rev-vdW-DF2 run on Ru(CH₂C(CH)CH₂)(CO)₃ on Al-terminated RuAl(100) finished: closest Ru(ads)–Al(surf) contact = 2.72 Å, closest C(ads)–Al(surf) contact = 2.06 Å, largest Ru-C bond length inside the adsorbate = 2.24 Å, longest carbon-carbon bond length in the adsorbate = 1.46 Å, largest C-O bond length inside the adsorbate = 1.17 Å